Crystal & Symmetry & Theory & Remark & Mixing enthalpy with respect to Pm$\bar{3}$m CsSnI$_3$ and Pm$\bar{3}$m CsSnCl$_3$ [meV/atom] \\
\hline
CsSnI2Cl & P4/mmm & PET-OMAD-S (machine-learned potential) & doubtful: the cell and its end members may not have kept one structure & 4.485 \\